DFT results

BEEF-vdW on rev-vdW-DF2 geometries run on bare Cu(100), ordered monolayer of the thiol C10H5F17S (R-SH → RS* + ½ H2, R = 1H,1H,2H,2H-perfluorodecyl), 2.25 molecules per nm², 1 per cell (remark: this kind of calculation missed its lab check; without the metal adatoms that real thiolates bind; such changes were mostly too negative) finished: work function change upon coating = -0.76 eV